When the point defect V_K^× in KCaAs [P4/nmm] (24-atom cell, chemical potentials of the pure elements) is calculated with PBEsol, the defect formation energy is 2.14 eV.

We ran PBEsol on the point defect V_Sc^× (site 2 of 3) in YSc3Cu4 [P4/mmm] (32-atom cell, chemical potentials of the pure elements) and found that its defect formation energy is 1.95 eV.

When the point defect W_V in MgV2O5 [Cmcm] (site fraction 1/12) is calculated with r2SCAN, the lattice parameter along the a axis is 3.680 Å, the unit cell dimension b is 10.03 Å, the c-axis length is 11.05 Å, the average nearest-neighbor distance at the doped site is 1.718 Å and the volume change per atom is 1.134 %.

We ran r²SCAN+D3(BJ) on W2S3Te [Cm] and found that its average interlayer spacing is 6.557 Å.

We ran HSE06 on CuAg3Zn2Zr2Se8 [C2] (remark: doubtful: it includes the strain energy of another functional's geometry) and found that its mixing enthalpy with respect to Fmm2 Cu2ZnZrSe4 and Fmm2 Ag2ZnZrSe4 is 10.96 meV per atom.

We ran HSE06 on the point defect Cr_V (8-fold site) in V5BGe3 [P63/mcm] (site fraction 1/20) and found that its substitutional energy is 1.96 eV.

We ran r²SCAN+rVV10 on the point defect V_Pt^× (site 4 of 5) in MnPt14Pd [P4/mmm] (32-atom host supercell) and found that its DOS near E_F (about ±0.4 eV) is 1.213 states/eV per atom, its spin polarization around the Fermi energy is 7.03 % and its maximum local spin moment is 4.140 μB.

When the point defect La_Al^× in LaZnAl2Si [I4mm] (25-atom host supercell) is calculated with PBEsol, the DOS near E_F (about ±0.4 eV) is 0.477 states/eV per atom.

When the point defect O_i^× in CoHfF6 [R-3] (32-atom host supercell) is calculated with PBEsol (remark: doubtful), the theoretical largest spacing between adjacent energy levels near the Fermi level is 0.455 eV and the theoretical E_gap (HOMO-LUMO) is 0.000 eV.

When the point defect V_Ge^× (9-fold site) in TiTaGe [P31m] (27-atom cell, chemical potentials of the pure elements) is calculated with OFR2 (remark: doubtful: it includes the strain energy of another functional's geometry), the defect formation energy is 2.97 eV.

When a (001) slab of Zr2Ni7 [C2/m] (6.0-Å-thick slab) is calculated with r2SCAN, the γ_surf is 2.41 J/m2.

When the (0001) surface of Mg3YZn3 [P63/m] (11.4 Å film) is calculated with optB86b-vdW, the work function Φ is 3.86 eV.